bare ruthenium(0001), bis(N,N'-diisopropylacetamidinato)cobalt adsorbed, slab cell with a surface area of 1.57 nm² by RPBE//r2SCAN+rVV10 (remark: not checked against measurements; the adsorbed molecule has a nearly broken bond) → molecular adsorption energy (negative if bound) 1.52 eV
a-SiO2 (4.1 OH/nm²), dicobalt hexacarbonyl tert-butylacetylene adsorbed on a full inhibitor layer of (dimethylamino)trimethylsilane (bound by SiMe3(NMe2) + H* → SiC3H9* + C2H7N; 2.8 per nm²), less one molecule per cell,, slab cell with a surface area of 1.45 nm² by optB88-vdW//r2SCAN+rVV10 (remark: not checked against measurements; one patch of a glass that a learned potential made; the slab has a lower form) → molecular adsorption energy (negative if bound) -1.18 eV